Calculated properties

compound  space group  functional  minimum zinc–chlorine bond distance d_min [Å]  minimum zinc–bromine bond distance d_min [Å]
ZnBrCl  Pmm2  r2SCAN+rVV10  2.29  2.41